{"compound": "TaN", "space_group": "P-62m", "system": "V_Ta–O complex, energetically most favorable Ta site, O adjacent to 3 Ta and 6 N", "method": "DFT-r2SCAN", "lowest of the three local vibrational mode energies of O (host atoms fixed) [meV]": 60, "second-lowest of the three local vibrational mode energies of O (host atoms fixed) [meV]": 83, "vibrational quantum hν of O in a rigid host (stiffest of three modes) [meV]": 87}
{"compound": "TiAlN2", "space_group": "I41/amd", "system": "V_Ti–O complex, O next to 1 N and 1 Al, one Al atom moved from its own site to a site of Ti, host N displaced off the lattice sites", "method": "DFT-r2SCAN", "lowest of the three local vibrational mode energies of O (host atoms fixed) [meV]": 42, "second-lowest of the three local vibrational mode energies of O (host atoms fixed) [meV]": 61, "vibrational quantum hν of O in a rigid host (stiffest of three modes) [meV]": 99}
{"compound": "Hf", "space_group": "P63/mmc", "system": "O interstitial, energetically preferred site, O with 6 neighboring Hf", "method": "DFT-r2SCAN", "lowest of the three local vibrational mode energies of O (host atoms fixed) [meV]": 51, "second-lowest of the three local vibrational mode energies of O (host atoms fixed) [meV]": 51, "vibrational quantum hν of O in a rigid host (stiffest of three modes) [meV]": 51}
{"compound": "TaC", "space_group": "Fm-3m", "system": "O migration by the interstitial mechanism, at the highest saddle for diffusion in three dimensions, O next to 1 C and 3 Ta", "method": "DFT-r2SCAN", "vibrational quantum of O for the lower of two modes orthogonal to the reaction coordinate (rigid host) [meV]": 81, "higher vibrational energy ħω of O perpendicular to the migration path (host atoms fixed) [meV]": 81}